First-principles data

[r2SCAN meta-GGA] Ga3IrBa in Imma, neutral Ir vacancy (V_Ir): vacancy-induced Δμ_tot = 0.00 Bohr magnetons
[HSE06, as a correction to r2SCAN+rVV10] AgLiCs2Te2 in P-4m2, (001) surface plane: ionisation potential at the HSE06 level = 2.28 eV, electron affinity χ of the lowest-energy surface calculated with HSE06 = 0.16 eV